Formula; Space group; Case; observed; Method; Remark; Result
IrAsS; Pca21, orthorhombic; -; -; DD-r²SCANH; -; calculated band gap 2.06 eV
MgBi2HfO6; R3; +3% shear strain between [11-20] and [0001]; -; r2SCAN meta-GGA; -; "elastic strain energy 1.349 meV per atom; τ 1.033 GPa"
IrAuCu2; R3m, rhombohedral; lattice parameters set to NiAuCu2 values; -; DFT (PBEsol); -; calculated band gap 0.00 eV
Rh2CuInB; P4/mmm, tetragonal; -; -; r2SCAN meta-GGA; -; volume 13.5 Å3/atom
PbS2; I4/mcm, tetragonal; -; -; HSE06 hybrid DFT; -; volume 23.7 Å3/atom
Be4SeO7; F-43m, cubic; -; -; B1WC; -; calculated minimum direct energy gap 1.704 eV
Ga4AlN4As; I-4m2; at 10 GPa; -; DFT-LDA; -; average DOS within approximately ±0.2 eV of the Fermi level 0.081 states/eV per atom
Mg3HgO4; P-43m; -; -; r2SCAN meta-GGA; -; "ρ 5.345 g/cm3; average distance from each atom to its closest neighbor 2.017 angstrom; a-axis length 4.716 angstrom; ⟨d⟩ from the Hg site to its 4 NNs 2.240 angstrom"
Ti2IrSi5; C222, orthorhombic; -; -; HISS+SOC; -; average DOS within approximately ±0.2 eV of the Fermi level 0.343 states/eV per atom
K3Sc3Se2STe3; Cm, monoclinic; +1.6% [100] uniaxial strain; -; DFT (PBEsol); doubtful; "mean electronic dielectric constant ε_∞ 7.910; directionally averaged long-wavelength refractive index 2.812"
MnHfF6; P-1, triclinic; -; -; DFT (PBEsol); -; calculated band gap 2.65 eV
InGaPAs; Pmm2, orthorhombic; -2.4% [001] uniaxial strain; -; DFT-LDA; -; "elastic strain energy 2.914 meV per atom; longitudinal stress in uniaxial tension (+) or compression (−) -1.593 GPa"
AlAsO4; Cmmm, orthorhombic; -; -; DFT (PBEsol); without LO-TO splitting; ω_max(Γ) 825 cm-1
Ga2TaAsO8; Cmmm, orthorhombic; (010) biaxial strain, ε = -1.2%; -; EV93; -; calculated band gap 1.75 eV
Zr3CoPtNiAl3; P-6; -; -; MACE-MPA-0 (machine-learned potential); -; "C44 82.20 GPa; Poisson's ratio from the Hill-averaged bulk and shear moduli 0.338; polycrystalline P-wave velocity 5.249 km/s; v_t (polycrystal) 2.599 km/s; elastic-constant Debye temperature T_D 340.6 K"
cubic HfO2; Fm-3m; -; HfO2 (monoclinic, P21/c): band gap = 5.7 eV; GAM; -; calculated band gap 3.85 eV